Q: What does optB88-vdW//rev-vdW-DF2 give for RhH(PF₃)₄* → Rh(PF₃)₄* + H* on Rh(111) already carrying 5.7 × 10¹⁴ CO/cm² (in-plane cell area 1.57 nm²) (remark: the same calculation in rev-vdW-DF2 missed its lab check on clean surfaces' barriers; any barrier to entering the layer is left out)?
A: The ETS relative to the gas-phase reactant is -1.16 eV.

Q: What does optB88-vdW//rev-vdW-DF2 give for BH₃(ads) → BH₂(ads) + H(ads) on Ru(0001) with 1.3 nm⁻² of preadsorbed hexafluoroacetylacetonate (1.59 nm² cell, hfac: hexafluoroacetylacetonate) (remark: the same calculation in rev-vdW-DF2 missed its lab check on clean surfaces' barriers; any barrier to entering the layer is left out)?
A: The ETS relative to the gas-phase reactant is -2.50 eV.

Q: What does r2SCAN+rVV10//rev-vdW-DF2 give for the reaction CH3CH2OH* → CH2CH2OH* + H* on Mo(110) precovered with 3.6 PF3 per nm² (1.12 nm² cell) (remark: the same calculation in rev-vdW-DF2 missed its lab check on clean surfaces' barriers; any barrier to entering the layer is left out)?
A: The ETS relative to the gas-phase reactant is -0.73 eV.